Calculated properties

* GeScInS4 (R3m): rVV10 (remark: doubtful: the gap is so narrow that the bands may be inverted) electron effective mass 4.66 m_e
* Na2CaZrO4 (P-1): PBE (remark: doubtful) electron effective mass 1.41 m_e